Calculated properties

Q: What does HSE06 on r2SCAN geometries give for an O atom (bonded to 2 In and 1 Ga; 2.91 Å from the defect) at interstitial H (charge -1; as H on metal; nearest metals In at 1.8 Å, In at 2.0 Å, Ga at 2.8 Å, Ga at 2.8 Å and In at 3.2 Å) in amorphous indium gallium oxide with an atomic In:Ga ratio of 1:5 (remark: such values missed their lab check; a learned potential made the glass; usually not the lowest form at this charge; includes a lasting rearrangement of the glass)?
A: The ¹⁷O NMR quadrupolar coupling parameter C_Q is 5.49 MHz.